First-principles data

* gas-phase reaction GaCl2(NEt2) → GaCl(NEt2) + Cl: a collision-limit estimate on ωB97M(2)//PBE0-D3(BJ) (remark: not checked against measurements) log10 of the upper limit to the high-pressure-limit rate constant (s⁻¹) at 200 °C -29.4, log10 of the upper limit to the high-pressure-limit rate constant (s⁻¹) at 300 °C -21.3, log10 of the upper limit to the high-pressure-limit rate constant (s⁻¹) at 400 °C -15.5
* ordered Hf0.5Zr0.5O2 (Pc, No. 7), Vac_O–Vac_Hf center, polar orthorhombic phase, Hf and Zr in alternate (001) planes, charge -3, spin 1/2, on the O site with 2 Hf and 1 Zr at a mean 2.11 Å, about C1 symmetry, nucleus: Zr with 7 O at 2.04 to 2.28 Å, 3.55 Å from the atom with the most spin: DD-PBE0 on HSE06 geometries local spin population from Voronoi analysis 0.012 electrons
* zinc-blende indium monoantimonide, Ru_In defect: HSE06 (remark: an unsure finite-size correction; spin-orbit coupling matters here, and is left out; less sure for a partly filled d or f shell; this method missed its lab check) donor level (0/+) above E_v 0.20 eV, donor ionization energy (0/+) 0.16 eV
* monoclinic hafnium(IV) oxide, Cu_Hf defect, spin state with total moment 1 μB for defect charge 0 and 2 μB for defect charge -1, metastable form of the defect at charge -1: r2SCAN (remark: the same atoms are lower as another defect; a lower electronic state was found; one vibration describes it poorly; the host also self-traps holes; from an extrapolated curve; such barriers missed their lab check, and real ones can be far lower) height of the crossing point above the initial-state minimum in the configuration coordinate diagram, hole capture at q = -1 0.45 eV, Marcus barrier for valence-band hole capture by the -1 charge state 0.20 eV
* dissociative electron attachment to gas-phase SiH(OH)3 yielding H⁻ and Si(OH)3: ωB97M-V//ωB97X-D3(BJ) (remark: not checked against measurements) thermochemical threshold E_th(0 K) 3.39 eV
* perovskite SrTiO3 with 1 In for Ti and 1 F for O in 4 formula units, lowest arrangement found, stress-free, space group P1, pseudocubic axes a ≤ b ≤ c: r2SCAN+rVV10 (remark: not checked against measurements) a 3.905 Å, b-axis length 3.981 Å, lattice parameter c 3.993 Å, V_f.u. 62.08 Å^3, average bond angle at the anions bridging octahedra 165.9 degrees, maximum lattice angle deviation from 90° 0.2 degrees
* reaction Mo(CO)(NH3)(g) → Mo(NH3)(g) + CO(g): PBE0-D3(BJ)//ωB97X-D3(BJ) (remark: not checked against measurements; a ground state's spin is unsure) dissociation energy at 0 K 1.50 eV
* V2GeC (P63/mmc), r2SCAN structure: r2SCAN+SOC areal ballistic conductance for transport normal to the (0001) plane 0.683 ×10¹⁵ S/m², areal ballistic conductance for transport normal to the (10-10) plane 0.655 ×10¹⁵ S/m², areal ballistic conductance for transport normal to the (11-20) plane 0.650 ×10¹⁵ S/m², areal ballistic conductance for transport normal to the (10-11) plane 0.654 ×10¹⁵ S/m²
* W at the Σ3 (112)[1-10] coherent twin boundary in bcc Mo, on Mo sites, solute coverage 1.37 atoms/nm²: PBEsol + Landauer transport (remark: the same calculation in r2SCAN missed its lab check on pure metals' clean boundaries; the solute hardly binds there; the solute's site lies off the boundary plane; may not be converged) increase in resistance-area product over the clean boundary 0.006 fΩ m², resistance–area product (RA) 0.654 fΩ m², mean reflection coefficient for electrons 44.8 %, Landauer conductance per unit cross-sectional area 0.6848 ×10¹⁵ S/m²
* Co at the Σ9 (111)/(-1-15)[1-10] ATGB of fcc Cu, areal solute density 1/1.00 nm⁻²: PBEsol (remark: only its sign in r2SCAN was checked against measurements) effect of solute on work of separation, per solute atom, Rice-Wang (positive = cohesion-enhancing, negative = embrittling), ground-state solute site on either fracture surface -0.04 eV
* K2Hg7 (P-3m1, No. 164), r²SCAN geometry: HSE06 + Boltzmann transport with a constant relaxation time (remark: the same calculation in r2SCAN missed its lab check on Hall coefficients for a constant mean free path) normal Hall coefficient at 295 K (low field along a, negative for n-type conduction) -0.796 ×10⁻¹⁰ m³/C, weak-field ordinary Hall constant at 295 K for a c-axis field (positive if hole-like) 3.54 ×10⁻¹⁰ m³/C, directionally averaged low-field Hall coefficient R_0 at T = 295 K 0.649 ×10⁻¹⁰ m³/C
* TiN(111), with a full layer of O in the places of the next N, and H on one O in three, reaction O-H* + Hf(NMe2)4 → O-Hf(NMe2)3* + HNMe2 (first ligand exchange), periodic surface cell, 0.93 nm²: rev-vdW-DF2//r2SCAN+rVV10 (remark: not checked against measurements; includes a rearrangement after desorption; other bonds change too) desorption energy of the gaseous product -0.21 eV